First-principles data

When Si on Hf's site in monoclinic HfO2 (space group P21/c) is calculated with r2SCAN with HSE06 band edges (remark: the host's gap may be too narrow; the carriers probably lie mostly on the host's atoms), the transition level above valence band (0/-1) is 4.47 eV and the transition level below conduction band (0/-1) is 1.21 eV.
We ran r2SCAN with HSE06 band edges on interstitial F in tetragonal PbTiO3 (space group P4mm) (remark: a lower state may be missing; the host's gap is unsure; the carriers probably lie mostly on the host's atoms; the guest may have taken a host atom's site) and found that its transition level above valence band (+1/-1) is 0.80 eV and its transition level below conduction band (+1/-1) is 2.25 eV.
We ran rev-vdW-DF2 on H_Se point defect in a free-standing Cairo-pentagonal PdSe2 monolayer (remark: such values missed their lab check) and found that its transition level above valence band (+1/0) is 0.33 eV, its transition level below conduction band (+1/0) is 1.06 eV, its transition level relative to the vacuum level (+1/0) is -5.26 eV, its transition level above valence band (0/-1) is 0.76 eV, its transition level below conduction band (0/-1) is 0.63 eV and its transition level relative to the vacuum level (0/-1) is -4.83 eV.
When interstitial C in beta-Si3N4 (space group P63/m) (net spin 1 μB at charge -3 and 0 μB at charge -4, in a metastable form at charge -3) is calculated with HISS (remark: one charge is never the lowest (negative U); the same atoms are lower as another defect; an unsure charge correction; this method missed its lab check), the transition level above valence band (-3/-4) is 4.57 eV and the transition level below conduction band (-3/-4) is 2.05 eV.
When manganese at the tungsten position (Mn_W) in 2H-tungsten disulfide is calculated with G0W0@r2SCAN + r2SCAN+rVV10 relaxation energies (remark: less sure for a partly filled d or f shell; not converged with the cell's size; not checked against measurements), the transition level above valence band (+1/0) is 0.38 eV.
We ran r2SCAN+rVV10 on V_Zr defect in a suspended 1T-ZrSe2 monolayer (remark: such values missed their lab check) and found that its transition level above valence band (+2/0) is -0.27 eV, its transition level below conduction band (+2/0) is 1.11 eV, its transition level relative to the vacuum level (+2/0) is -6.26 eV, its transition level above valence band (0/-2) is 0.70 eV, its transition level below conduction band (0/-2) is 0.14 eV and its transition level relative to the vacuum level (0/-2) is -5.29 eV.
When NH substituting for Te in freestanding monolayer 2H-MoTe2 is calculated with DFT-HSE06 (remark: the defect holds the carrier little better than the perfect sheet does; a charge is only barely stable; such values missed their lab check), the transition level above valence band (0/-1) is 1.49 eV, the transition level below conduction band (0/-1) is 0.08 eV and the transition level relative to the vacuum level (0/-1) is -3.73 eV.
We ran G0W0@r2SCAN + r2SCAN relaxation energies on a molybdenum interstitial defect (Mo_i) in diamond (carbon) (remark: a lower state may be missing; not converged with the cell's size; less sure for a partly filled d or f shell; the host's gap may be too narrow; not checked against measurements) and found that its transition level above valence band (+1/0) is 1.10 eV and its transition level above valence band (0/-1) is 5.22 eV.
We ran r2SCAN with HSE06 band edges on a carbon interstitial defect (C_i) in rhombohedral barium titanate (remark: a lower state may be missing; the host's gap is unsure) and found that its transition level above valence band (+4/+2) is 2.61 eV, its transition level below conduction band (+4/+2) is 1.35 eV, its transition level above valence band (+2/-1) is 3.09 eV, its transition level below conduction band (+2/-1) is 0.87 eV, its transition level above valence band (-1/-2) is 3.44 eV and its transition level below conduction band (-1/-2) is 0.52 eV.
In experiments on Si (Fd-3m), the defect level above the valence band is 0.35 eV (for Au, donor) and the defect level above the valence band is 0.57 eV (for Au, acceptor level). We ran G0W0@r2SCAN + r2SCAN relaxation energies on gold on a lattice site (Au_Si) in diamond cubic silicon (remark: spin-orbit coupling matters here, and is left out; less sure for a partly filled d or f shell; not converged with the cell's size; not checked against measurements) and found that its transition level above valence band (+1/0) is 0.38 eV and its transition level above valence band (0/-1) is 0.86 eV.
We ran r2SCAN+rVV10 with HSE06 band edges on silver at the indium position (Ag_In) in zinc-blende indium arsenide (remark: spin-orbit coupling matters here, and is left out; less sure for a partly filled d or f shell; may be too deep; only probably shallow; this method missed its lab check) and found that its transition level above valence band (0/-1) is 0.17 eV and its transition level below conduction band (0/-1) is 0.26 eV.
We ran dielectric-dependent range-separated hybrid r2SCAN on substrate-free 1L 2H-MoS2 with one Ag adatom (remark: such values missed their lab check) and found that its transition level above valence band (+1/0) is 1.57 eV, its transition level below conduction band (+1/0) is 1.18 eV, its transition level relative to the vacuum level (+1/0) is -5.09 eV, its transition level above valence band (0/-1) is 2.77 eV, its transition level below conduction band (0/-1) is -0.01 eV and its transition level relative to the vacuum level (0/-1) is -3.89 eV.
We ran HISS on interstitial N in wurtzite GaN (space group P63mc) (net spin 1 μB at charge +2 and 2 μB at charge +1) (remark: this method missed its lab check) and found that its transition level above valence band (+2/+1) is 0.55 eV and its transition level below conduction band (+2/+1) is 3.51 eV.
We ran r2SCAN with HSE06 band edges on niobium at the gallium position (Nb_Ga) in cubic gallium arsenide (remark: spin-orbit coupling matters here, and is left out; less sure for a partly filled d or f shell) and found that its transition level above valence band (+1/0) is 0.29 eV and its transition level below conduction band (+1/0) is 1.06 eV.
When an in-plane V_Se–V_Se divacancy in free-standing monolayer 1T-PtSe2 is calculated with r2SCAN+rVV10 with spin–orbit coupling (remark: such values missed their lab check), the transition level above valence band (+1/0) is 0.04 eV, the transition level below conduction band (+1/0) is 1.35 eV, the transition level relative to the vacuum level (+1/0) is -5.71 eV, the transition level above valence band (0/-1) is 1.26 eV, the transition level below conduction band (0/-1) is 0.14 eV and the transition level relative to the vacuum level (0/-1) is -4.49 eV.
We ran DD-RSH-CAM on phosphorus at the zirconium position (P_Zr) in monoclinic zirconia (space group P21/c, #14) (remark: this method missed its lab check) and found that its transition level above valence band (+1/-1) is 4.04 eV and its transition level below conduction band (+1/-1) is 2.25 eV.
When phosphorus at the oxygen position (P_O) in magnesium oxide (space group Fm-3m, #225) is calculated with G0W0@r2SCAN + r2SCAN relaxation energies (remark: an unsure finite-size correction; the host's gap may be too narrow; not converged with the cell's size; not checked against measurements), the transition level above valence band (+5/+3) is 2.24 eV.
We ran DFT-HSE06 on molybdenum at the aluminum position (Mo_Al) in magnesium aluminate spinel (space group Fd-3m, #227) (remark: less sure for a partly filled d or f shell; the host's gap may be too narrow) and found that its transition level above valence band (+3/+2) is 0.99 eV, its transition level below conduction band (+3/+2) is 6.20 eV, its transition level above valence band (+2/+1) is 2.03 eV, its transition level below conduction band (+2/+1) is 5.15 eV, its transition level above valence band (+1/0) is 3.26 eV and its transition level below conduction band (+1/0) is 3.92 eV.
We ran DFT-HSE06 on the fluorine-fluorine pair (F_O–F_O) in cubic yttrium oxide (in its lowest form at each charge) (remark: the pair may not be bound; its two charges lie on unlike sites or axes; not checked against measurements) and found that its transition level above valence band (+2/0) is 4.71 eV, its pressure coefficient of the transition level's height above the valence band (+2/0) is 8 meV/GPa and its pressure coefficient of the transition level's depth below the conduction band (+2/0) is 21 meV/GPa.
When a boron interstitial defect (B_i) in hexagonal germanium dioxide is calculated with r2SCAN with HSE06 band edges (remark: a lower state may be missing; not converged with the cell's size; the host's gap may be too narrow; the carriers probably lie mostly on the host's atoms; the guest may have taken a host atom's site), the transition level above valence band (+1/-1) is 4.95 eV and the transition level below conduction band (+1/-1) is 0.54 eV.
When carbon at the beryllium position (C_Be) in wurtzite beryllium oxide (space group P63mc, #186) is calculated with DD-RSH-CAM (remark: a charge may not be stable; the host's gap may be too wide), the transition level above valence band (-1/-2) is 7.21 eV and the transition level below conduction band (-1/-2) is 4.47 eV.
When Nb on Hf's site in free-standing monolayer 1T-HfSe2 is calculated with r2SCAN+rVV10 with spin–orbit coupling (remark: depends on the cell's size; such values missed their lab check), the transition level above valence band (-1/-2) is 1.04 eV, the transition level below conduction band (-1/-2) is -0.26 eV and the transition level relative to the vacuum level (-1/-2) is -4.68 eV.
We ran r2SCAN with HSE06 band edges + a hydrogenic model with r2SCAN's band mass on an arsenic interstitial defect (As_i) in bixbyite indium oxide (space group Ia-3, #206) (remark: a lower state may be missing; an unsure finite-size correction; the host's gap may be too narrow) and found that its transition level above valence band (+3/+2) is 2.38 eV and its transition level below conduction band (+3/+2) is 0.23 eV.
We ran DD-RSH-CAM on cerium at the zirconium position (Ce_Zr) in HZO (space group P21, #4) (an ordered alloy) (remark: less sure for a partly filled d or f shell; the carriers may be the host's own; a charge may not be stable; not checked against measurements) and found that its transition level above valence band (-1/-2) is 6.30 eV and its transition level below conduction band (-1/-2) is 0.44 eV.